Calculated properties

According to rev-vdW-DF2, P [Cmce] (black-phosphorus-type structure, axes a < c < b, in tension along [010], other stresses relaxed) (remark: the same calculation in r2SCAN+rVV10 missed its lab check; in r2SCAN+rVV10 an instability sets in before the peak) has an ideal tensile strength (first peak of the true stress) of 2.49 GPa. At the DD-r2SCAN level, a nearest-neighbor Mg_Al–Zn_Al pair in AlN (minimum-energy configuration at every charge state) (remark: the spin is unsure; not checked against measurements) shows a lowest principal value of the elastic dipole (positive if it expands the crystal) (charge +1, Fermi level at the valence band top) of 10.7 eV, a middle principal value of the elastic dipole (positive if it expands the crystal) (charge +1, Fermi level at the valence band top) of 13.8 eV and a highest principal value of the elastic dipole (positive if it expands the crystal) (charge +1, Fermi level at the valence band top) of 16.4 eV. According to r2SCAN-D4//rev-vdW-DF2, solid C6H18Cl2NSbSi2 (SMILES C[Si](C)(C)[N]([Sb]([Cl])[Cl])[Si](C)(C)C) (molecular crystal, space group P-1, 4 formula units per primitive cell) (remark: the same calculation in rev-vdW-DF2 missed its lab check on differences between like compounds) has a static sublimation energy (no vibrations) of 92.6 kJ/mol, a sublimation enthalpy at 298 K (estimated as the static energy minus 2RT) of 87.6 kJ/mol and a D4 dispersion part of the static sublimation energy of 58.2 kJ/mol. At the r2SCAN molecular dynamics level, the recoil ejection of F from the surface of H-terminated Si(100)-(2×1) (one H per dimer atom) after addition of 3.4 HF per nm² (5.929 eV F recoil perpendicular to and away from the surface, outermost site, 1 F–Si surface bond, cell area 1.18 nm², 0 K, one run) (remark: may be off, as the trajectory didn't conserve energy well) shows an angle of its flight from the normal (as the F3Si comes clear) of 23 degrees, a kinetic energy of its lateral motion (as the F3Si comes clear) of 0.04 eV, a kinetic energy of its rotation and vibration (as the F3Si comes clear) of 0.92 eV, a kinetic energy of the slab (as the F3Si comes clear) of 0.16 eV and a largest displacement in the slab (as the F3Si comes clear) of 0.32 Å. At the GGA-PBEsol level, the band of the Sn-O stretch of OH bonded to Hf and Sn (one mode per cell) at the reacting site after the step Sn-O-H* + HfCl4 → Sn-O-HfCl3* + HCl (earlier: SnCl4 binds at O-H and loses Cl as HCl, then H2O replaces the grafted group's Cl with OH, releasing HCl (three times)) on α-cristobalite SiO2(101) surface with 4.9 single silanol groups per nm² (slab model with a cell area of 1.6 nm²) (remark: not checked against measurements; the product may have lower forms; less sure, as it couples to atoms that were held; rough, from few k-points) shows an infrared intensity (per cell, summed over both in-plane directions) of 82 km/mol. According to HSE, the Cu_In defect in InP (remark: this method missed its lab check) has a highest stable charge of 0.00 e and a lowest stable charge of -2 e. At the ωB97M-V//ωB97X-D3(BJ) level, an intermediate of the gas-phase protolysis RhF6 + CH3SH → Rh(CH3S)F5 + HF (quartet, whose only reacting bonds are the old Rh-F and the new H-F) (remark: not checked against measurements) shows an enthalpy at 298 K relative to the separated reactants of -290.6 kJ/mol. According to r2SCAN+rVV10//rev-vdW-DF2, SiHF3 adsorbed on the Co/Si termination of CoSi2(110) (remark: the same calculation in rev-vdW-DF2 missed its lab check on binding energies) has a harmonic free energy of adsorption at 10 Pa (200 °C) of 0.81 eV, a harmonic free energy of adsorption at 10 Pa (300 °C) of 1.02 eV and a harmonic free energy of adsorption at 10 Pa (400 °C) of 1.23 eV. At the PBEsol on rescaled r2SCAN geometries level, a free-standing 0.62 nm diameter [10-10] nanowire of Ta2N [P-3m1] (12 atoms per repeat, as Ta8N4) (remark: not checked against measurements) shows an excess energy over the bulk crystal (0 K) of 1.851 eV/atom and an excess energy per nominal surface area (0 K) of 3.46 J/m². According to r²SCAN, an H atom (neighbours Zn at 1.59 Å (which has 3 O), Zn at 1.68 Å (4 O); nearest O at 2.30 and 2.51 Å) at an O vacancy with one H 2.5 Å away (charge -1; as H on metal; the missing O was bonded to 2 In and 2 Zn; the metals nearest to the vacant site are In at 1.6 Å, In at 1.9 Å, In at 2.5 Å, Zn at 2.5 Å and Zn at 2.8 Å) in amorphous In-Ga-Zn oxide (In:Ga:Zn = 5:1:6) (remark: such values missed their lab check, which had only other elements; a learned potential made the glass; it may ionize in a larger cell; metals trap two of the electrons, and in HSE06 such forms are almost never as stable as charge +1; includes a lasting rearrangement of the glass) has a quadrupole coupling C_Q of ²H of 0.070 MHz and a field-gradient asymmetry η of 0.41. According to r2SCAN+rVV10, the reaction N-Ga(NMe2)2* + NH3 → N-Ga(NH2)(NMe2)* + HNMe2 (co-reactant's ligand exchange; following N-H* + Ga(NMe2)3 → N-Ga(NMe2)2* + HNMe2; the grafted Ga is bonded to one NH and one NH2 of the surface) on GaN (10-10) facet with one Ga–NH2 bond per top Ga and one N–H bond per top N (computational cell spanning 0.99 nm^2) has a length of the new Ga-N bond in the product of 1.86 Å and a length of the new H-N bond in the product of 1.02 Å. According to rev-vdW-DF2 on r2SCAN+rVV10 geometries, one O2 molecule on monolayer h-BN (free-standing) with a triangular 9-atom pore formed by removing six B and three N, one H per rim atom on all 9 rim atoms (remark: r2SCAN+rVV10 missed its lab check on the few such cases measured) has an adsorption energy (in its physisorption well, negative if bound) of -0.127 eV.